DFT (PBEsol) run on (101)-oriented Ni5GeP surface (P4/mmm), spin-restricted finished: work function = 4.39 eV